InGaZnO4 in the amorphous phase, O atom (neighbours Ga at 1.87 Å (which has 4 O), Ga at 1.92 Å (5 O), In at 2.09 Å (5 O); 2.91 Å from the defect) at an O vacancy (charge 0; the missing O was bonded to 2 In and 1 Ga; nearest metals In at 1.4 Å, Ga at 1.7 Å, In at 2.2 Å, Ga at 3.7 Å and Ga at 3.7 Å); HSE06 ΔSCF on r2SCAN geometries (remark: not checked against measurements; a learned potential made the glass); XPS chemical shift ΔEb of the O 1s level relative to its mean in the defect-free film 0.08 eV
amorphous indium gallium zinc oxide with an atomic ratio of In:Ga:Zn = 3:1:1, O atom (neighbours Zn at 1.96 Å (which has 4 O), Zn at 2.03 Å (4 O), In at 2.22 Å (4 O), In at 2.23 Å (5 O); 2.38 Å from the defect) at interstitial H (charge -1; as H on metal; nearest metals In at 1.9 Å, In at 2.0 Å, In at 2.7 Å, Zn at 2.9 Å and In at 3.2 Å); r2SCAN ΔSCF (remark: not checked against measurements; a learned potential made the glass; usually not the lowest form at this charge; includes a lasting rearrangement of the glass; without the cell's charged background, about 0.2 eV higher per unit of positive charge); XPS chemical shift ΔEb of the O 1s level relative to its mean in the defect-free film -0.25 eV
α-Al2O3 (R-3c), Hg on Al's site, charge -1, atom: O with 3 Al at 1.80 to 1.91 Å, 2.5 Å from the defect; HSE06 ΔSCF on r2SCAN geometries (remark: such values missed their lab check); O 1s core-electron binding energy shift (ΔCEBE) relative to the pristine lattice -1.18 eV
non-crystalline Al2O3 layer over a non-crystalline InGaZnO4 underlayer, O atom (bonded to 1 Ga at 1.88 Å, 1 Zn at 1.91 Å, 1 Cu at 2.09 Å and 1 In at 2.27 Å; bonded to the added Cu; 3.4 Å into the amorphous InGaZnO4 from the interface) at Cu on Ga's site with added H (charge 0; spin moment 1 μB; 1.6 Å into the amorphous InGaZnO4 from the interface) in a stack; r2SCAN ΔSCF on HSE06 geometries (remark: atoms' shifts narrowly missed their lab check; one small model of the interface; the mean of any spin-split line); ΔBE (O 1s, same atom, with defect minus without) -0.57 eV
amorphous indium gallium zinc oxide with an atomic ratio of In:Ga:Zn = 10:1:1, random atom, defect-free; LAK ΔSCF on r2SCAN geometries (remark: not checked against measurements; a learned potential made the glass); O 1s core-level shift (CLS) from the mean O 1s binding energy of the defect-free film, averaged over the 5 sites with 3 In and 1 Ga nearest neighbours 0.15 eV; O 1s core-level shift (CLS) from the mean O 1s binding energy of the defect-free film, averaged over the 4 sites with 3 In and 1 Zn nearest neighbours 0.27 eV; average O 1s binding energy shift of the 8 O atoms coordinated by 4 In, with respect to the O average in the defect-free film -0.01 eV; Zn 2p BE shift vs. the defect-free film's Zn mean (average of 8 sites) 0.01 eV; Zn 2p chemical shift with respect to the average Zn 2p binding energy in the defect-free film, lowest of 8 sites -0.25 eV; XPS binding-energy shift of Zn 2p from the zinc average in the defect-free film (highest value among 8 sites) 0.44 eV
non-crystalline In-Zn oxide of metal composition In:Zn = 1:3, O atom (neighbours Zn at 2.00 Å (which has 5 O), In at 2.03 Å (5 O), In at 2.05 Å (4 O); 2.31 Å from the defect) at an O vacancy (charge +2; the missing O was bonded to 2 In and 2 Zn; nearest metals In at 2.1 Å, Zn at 2.6 Å, Zn at 2.6 Å, In at 2.7 Å and Zn at 3.2 Å); r2SCAN ΔSCF (remark: not checked against measurements; a learned potential made the glass; includes a lasting rearrangement of the glass; without the cell's charged background, about 0.2 eV higher per unit of positive charge); XPS chemical shift ΔEb of the O 1s level relative to its mean in the defect-free film 0.40 eV
non-crystalline HfO2 layer over a non-crystalline InGa3Zn2O8 underlayer, O atom (bonded to 3 Hf at 2.05 to 2.11 Å; 4.0 Å from the defect's centre; 3.9 Å into the amorphous HfO2 from the interface) at an O vacancy (charge +2; 5.8 Å into the amorphous HfO2 from the interface) in a stack; r2SCAN ΔSCF on HSE06 geometries (remark: atoms' shifts narrowly missed their lab check; one small model of the interface; includes this model's interface dipole); O 1s BE shift (reference: mean peak position inside the amorphous InGa3Zn2O8, defect absent) -0.68 eV
amorphous indium gallium zinc oxide with an atomic ratio of In:Ga:Zn = 1:3:6, O atom (neighbours Ga at 1.85 Å (which has 4 O), Zn at 1.90 Å (4 O), Ga at 1.90 Å (4 O)), undefected host, quenched structure no. 4; r2SCAN ΔSCF (remark: not checked against measurements; a learned potential made the glass); XPS chemical shift ΔEb of the O 1s level relative to its mean in the defect-free film 0.51 eV
α-cristobalite SiO2 (101) with silanol number αOH = 4.9 nm⁻² (single silanols), O atom (in C2H6GaO3; bonded to H and O; accepting 2 H bonds from O, donating an H bond to O) of the adsorbed product of the step O-GaMe2* + O3 → O-GaMe(CH2-OOOH)* (earlier: GaMe3 binds at O-H and loses Me as CH4), adsorbed at an areal density of 0.61/nm²; r2SCAN ΔSCF on r2SCAN+rVV10 geometries (remark: not checked against measurements; the product may have lower forms); O 1s binding energy shift relative to O bonded to O in gas-phase O3 -3.01 eV; initial-state component of the O 1s binding-energy shift with respect to O bonded to one other O in the free O3 molecule -1.24 eV; O 1s binding-energy shift due to final-state effects (relative to O bonded to O in O3 gas) -1.77 eV
SiO2/Si0.75Ge0.25(001) strained to Si, O atom (bonded to 1 H at 1.00 Å and 2 Si at 1.82 to 1.83 Å; bonded to the added H; at the interface) at interstitial H (charge +1; 1.0 Å into the amorphous SiO2 from the interface) in a stack; HSE06 ΔSCF (remark: atoms' shifts narrowly missed their lab check; one small model of the interface; the alloy is an ordered stand-in); O 1s BE shift (reference: mean peak position inside the amorphous SiO2, defect absent) 1.70 eV
amorphous indium gallium zinc oxide with an atomic ratio of In:Ga:Zn = 1:1:2, O atom (neighbours Zn at 1.88 Å (which has 3 O), Zn at 1.98 Å (4 O), Zn at 2.07 Å (4 O), In at 2.17 Å (6 O); 3.48 Å from the defect) at an O vacancy holding one H (charge -1; as H on metal; the missing O was bonded to 2 In and 2 Zn; nearest metals In at 1.7 Å, Zn at 1.9 Å, Zn at 2.0 Å, Zn at 2.6 Å and Zn at 3.3 Å); HSE06 ΔSCF on r2SCAN geometries (remark: not checked against measurements; a learned potential made the glass; it may ionize in a larger cell; metals trap two of the electrons, and in HSE06 such forms are almost never as stable as charge +1; includes a lasting rearrangement of the glass; without the cell's charged background, about 0.2 eV higher per unit of positive charge); XPS chemical shift ΔEb of the O 1s level relative to its mean in the defect-free film 0.16 eV
4H-SiC (P6_3mc), pair made of C-site O and interstitial O, 4H polytype, charge 0, on the C site with 4 Si at 1.89 Å, atom: O with 2 Si at 1.62 Å, part of the defect, the higher in binding energy of 2 such; HSE06 ΔSCF on r2SCAN geometries (remark: such values missed their lab check); O 1s core-level binding energy shift relative to substitutional O on the C site in charge state +2 -3.31 eV
amorphous indium gallium zinc oxide with an atomic ratio of In:Ga:Zn = 4:1:1, O atom (neighbours In at 2.17 Å (which has 6 O), In at 2.20 Å (6 O), In at 2.35 Å (6 O), In at 2.36 Å (5 O); 3.47 Å from the defect) at an O vacancy holding one H (charge -1; as H on metal; the missing O was bonded to 4 In; nearest metals In at 1.8 Å, In at 2.0 Å, In at 2.6 Å, In at 2.8 Å and In at 3.4 Å); LAK ΔSCF on r2SCAN geometries (remark: not checked against measurements; a learned potential made the glass; it may ionize in a larger cell; metals trap two of the electrons, and in HSE06 such forms are almost never as stable as charge +1; without the cell's charged background, about 0.2 eV higher per unit of positive charge); XPS chemical shift ΔEb of the O 1s level relative to its mean in the defect-free film -0.36 eV
adsorbate-free Rh(111), O atom (bonded to C) of intact adsorbed CO, adsorbed at an areal density of 1.01/nm²; RPBE ΔSCF on r2SCAN+rVV10 geometries (remark: not checked against measurements); O 1s binding energy plus the adsorbate-free surface's work function minus the 1s binding energy of O bonded to C in gaseous CO -7.23 eV
SiO2 on Si(111), O atom (bonded to 2 Si at 1.59 to 1.60 Å with an angle of 141°; 5.9 Å into the amorphous SiO2 from the interface) in a stack; HSE06 ΔSCF (remark: atoms' shifts narrowly missed their lab check; one small model of the interface); core-level shift (CLS) of O 1s from its mean binding energy at interior sites of the amorphous SiO2 -0.15 eV
amorphous HfO2 layer between (001)-oriented TiN electrodes with an additional 5.2 oxygen atoms per square nanometre, O atom (bonded to 3 Hf at 1.98 to 2.31 Å; 4.9 Å from the defect's centre; 4.4 Å into the amorphous HfO2 from the electrode's outer plane) at an O vacancy (4.2 Å into the amorphous HfO2 from the electrode's outer plane) in a stack; PBEsol ΔSCF on r2SCAN geometries (remark: atoms' shifts narrowly missed their lab check; one small model of the interface; the stack has a lower, rebuilt form; includes a wider rearrangement of the stack); ΔBE (O 1s, same atom, with defect minus without) 0.66 eV; initial-state part of the defect-induced O 1s BE shift (same atom, with vs. without the defect) 0.63 eV; final-state contribution to the O 1s core-level shift relative to the same atom without the defect 0.03 eV
amorphous In-Ga-Zn oxide (In:Ga:Zn = 2:1:2), O atom (of those within 4 Å) whose 1s level changes most at an O vacancy (charge 0); LAK ΔSCF on r2SCAN geometries (remark: not checked against measurements; a learned potential made the glass; some sites may ionize in a larger cell); O 1s BE shift vs. the defect-free film's O mean (average of 16 sites) 0.00 eV; O 1s chemical shift with respect to the average O 1s binding energy in the defect-free film, lowest of 16 sites -0.52 eV; XPS binding-energy shift of O 1s from the oxygen average in the defect-free film (highest value among 16 sites) 0.48 eV; 1σ spread of the O 1s core-level binding-energy shift over 16 sites 0.27 eV; O 1s core-level shift (CLS) from the mean O 1s binding energy of the defect-free film, averaged over the 4 sites with 2 Ga and 1 Zn nearest neighbours 0.14 eV; O 1s core-level shift (CLS) from the mean O 1s binding energy of the defect-free film, averaged over the 4 sites with 2 In and 2 Zn nearest neighbours 0.04 eV
non-crystalline In-Zn oxide of metal composition In:Zn = 1:1, O atom (neighbours Zn at 1.93 Å (which has 4 O), Zn at 1.99 Å (4 O), In at 2.10 Å (6 O), In at 2.24 Å (6 O)), undefected host, quenched structure no. 4; HSE06 ΔSCF on r2SCAN geometries (remark: not checked against measurements; a learned potential made the glass); XPS chemical shift ΔEb of the O 1s level relative to its mean in the defect-free film 0.49 eV
monoclinic HfO2, Hf-site Al, charge -1, atom: O with 3 Hf at 2.05 to 2.10 Å, 2.8 Å from the defect; r2SCAN ΔSCF (remark: such values missed their lab check); O 1s binding energy shift with respect to the corresponding site in the pristine bulk -0.87 eV; O 1s XPS chemical shift vs. the mean of all oxygen sites in the defect-free crystal -0.63 eV; initial-state O 1s binding-energy shift with respect to the corresponding site in the pristine crystal -0.90 eV; final-state term of the O 1s CLS (referenced to the equivalent site in the defect-free bulk) 0.03 eV
adsorbate-free Cu(111), O atom (in CH3O; bonded to C, and to 3 Cu of the surface) of reacted Ge(OMe)4 (split into C3H9GeO3 (on Cu) and CH3O (on Cu)), adsorbed at an areal density of 1.14/nm²; r2SCAN ΔSCF on r2SCAN+rVV10 geometries (remark: not checked against measurements; other products may be lower); core-level O 1s binding-energy shift (relative to O bonded to C and Ge in gaseous Ge(OMe)4, after adding the adsorbate-free surface's work function) -2.06 eV; initial-state part of the O 1s shift (relative to O bonded to C and Ge in gaseous Ge(OMe)4, after adding the adsorbate-free surface's work function) 1.11 eV; final-state (screening) part of the O 1s shift (relative to O bonded to C and Ge in gaseous Ge(OMe)4, after adding the adsorbate-free surface's work function) -3.17 eV
amorphous HfO2 on amorphous Al2O3, O atom (bonded to 1 Al at 1.74 Å and 2 Hf at 2.07 to 2.12 Å; 2.3 Å from the defect's centre; 0.5 Å into the amorphous Al2O3 from the interface) at an O vacancy (charge 0; 1.9 Å into the amorphous Al2O3 from the interface) in a stack; HSE06 ΔSCF (remark: atoms' shifts narrowly missed their lab check; one small model of the interface); ΔBE (O 1s, same atom, with defect minus without) 0.17 eV
OH-terminated m-ZrO2(-111) (4.5 bridging OH nm⁻²), O atom (in C2F3O2; bonded to C, and to Zr of the surface) of reacted CF3COOH (split into C2F3O2 (on Zr) and H (on O)), adsorbed at an areal density of 0.75/nm²; HSE06 ΔSCF on r2SCAN+rVV10 geometries (remark: not checked against measurements; other products may be lower); ΔEB(O 1s) relative to C-bonded O in CF3COOH gas -2.44 eV
c-In2O3, O-site Se, charge 0, atom: O with 4 In at 2.09 to 2.25 Å, 4.3 Å from the defect; HSE06 ΔSCF on r2SCAN geometries (remark: such values missed their lab check); O 1s core-electron binding energy shift (ΔCEBE) relative to the pristine lattice 0.33 eV
amorphous indium gallium zinc oxide with an atomic ratio of In:Ga:Zn = 2:2:1, O atom (neighbours Ga at 1.81 Å (which has 4 O), Zn at 1.91 Å (4 O), In at 2.11 Å (6 O)), undefected host, quenched structure no. 3; LAK ΔSCF on r2SCAN geometries (remark: not checked against measurements; a learned potential made the glass); XPS chemical shift ΔEb of the O 1s level relative to its mean in the defect-free film -0.10 eV